compound & symmetry & case & functional & calculated energy band gap [eV] \\
\hline
Cs3ZnBr5 & I4/mcm & start: r²SCAN & GW (G₀W₀@r2SCAN) & 6.6 \\